According to r2SCAN with HSE06 band edges, Be3Mo/SiO2 (remark: a learned potential made the glass; doubtful) has a hole barrier of 5.478 eV.

According to r2SCAN+rVV10, Rh(111) on Ni2Si(210) (Co2Si structure) (remark: this method failed its lab check) has a work of separation of 4.37 J/m², a work of adhesion (at most twice the metal's surface energy) of 4.37 J/m² and a contact angle of 50 degrees.